Calculated properties

Calculations on CuKS4Tb2 in Cmcm (at T = 300 K) with r²SCAN yield a lattice thermal conductivity (a) of 4.6 W/(m K), a lattice thermal conductivity (b) of 2.1 W/(m K) and a lattice thermal conductivity (c) of 2.5 W/(m K).
Calculations on CrF6MnSb in C2/c with r2SCAN+U and HSE06 yield a strongest infrared line of 352 cm-1, a strongest infrared line's intensity of 600 km/mol, a total infrared intensity of 2936 km/mol and a highest polar longitudinal frequency of 551 cm-1.
With r2SCAN with spin–orbit coupling, we obtain for holes in NaBrO2·3H2O in P-1 (remark: The holes are so heavy that they may hop rather than move in bands, which the calculation assumes) a Seebeck coefficient at 600 K (doping 1e+18 per cm³) of 744 μV/K, a Seebeck coefficient at 600 K (doping 1e+19 per cm³) of 545 μV/K, a Seebeck coefficient at 600 K (doping 1e+20 per cm³) of 347 μV/K and a Seebeck coefficient at 600 K (doping 1e+21 per cm³) of 148 μV/K.
Calculations on Nd3NiGaS7 in P63 (at 600 K) with r²SCAN yield a lattice thermal conductivity (a) of 0.78 W/(m K), a lattice thermal conductivity (b) of 0.78 W/(m K) and a lattice thermal conductivity (c) of 1.3 W/(m K).
With r2SCAN+rVV10 and r2SCAN, we obtain for AgAlSe4Si in I-4 a strongest infrared line of 355 cm-1, a strongest infrared line's intensity of 726 km/mol, a total infrared intensity of 2035 km/mol and a highest polar longitudinal frequency of 436 cm-1.
With HSE06 with spin–orbit coupling, we obtain for free carriers (electrons) in Br10NiY6 in P-1 a highest power factor over relaxation time (300 K) of 12 ×10¹⁰ W/(m K² s), a highest power factor over relaxation time (600 K) of 26 ×10¹⁰ W/(m K² s) and a highest power factor over relaxation time (900 K) of 34 ×10¹⁰ W/(m K² s).
Calculations on orthorhombic LaTiO3 in Pnma with PBEsol+U yield an electronic permittivity of 5.54, an ionic permittivity of 18.1, a refractive index of 2.35, a birefringence of 0.035, a reflectance below the gap of 0.163 and an electronic polarisability of 9.01 Å³ per formula unit.
With r²SCAN, we obtain for LiSrAlF6 (LiSAF) in P-31c a static dielectric constant of 7.
Calculations on holes in pyrargyrite Ag3SbS3 in R3c with r2SCAN with spin–orbit coupling (remark: The undoped crystal's own electrons and holes change the coefficient by 10 μV/K or more up to 10¹⁸ per cm³ at 900 K, and the second set's often at heavier doping and lower temperature too. Those values hang on the gap, and on giving electrons and holes the same relaxation time. r2SCAN usually makes a gap too narrow. HSE06 gives these bands a gap of 1.44 eV) yield a Seebeck coefficient at 300 K (doping 1e+18 per cm³) of 402 μV/K, a Seebeck coefficient at 300 K (doping 1e+19 per cm³) of 212 μV/K and a Seebeck coefficient at 300 K (doping 1e+20 per cm³) of 69 μV/K.
Calculations on Ba3F12Sc2 in P4/mbm with HSE yield an electronic permittivity of 2.37, a refractive index of 1.54, a birefringence of 0.002, a reflectance below the gap of 0.045 and an electronic polarisability of 18.8 Å³ per formula unit.
Calculations on Co2O14P4Si in C2/c with r2SCAN+U yield an energy above hull of 0.0 meV/atom and a density of 3.27 g/cm³.
With r2SCAN+U and HSE06, we obtain for AsHMn2O5 in Pnnm an electronic permittivity of 2.94, an ionic permittivity of 4.26, a refractive index of 1.71, a birefringence of 0.039, a reflectance below the gap of 0.069 and an electronic polarisability of 11.0 Å³ per formula unit. In the lab, AsHMn2O5 (Pnnm) shows a refractive index of 1.715 (eveite, at 589 nm, orthorhombic crystal) and a size of the birefringence of 0.032 (eveite, at 589 nm).